Computed values

We ran SevenNet-0 (machine-learned potential) on CrAl2Ga2 in Fmmm (remark: doubtful: the cell and its end members may not have kept one structure) and found that its ΔH_mix relative to CrGa4 (Im-3m) and CrAl4 (Im-3m) is -10.03 meV/atom.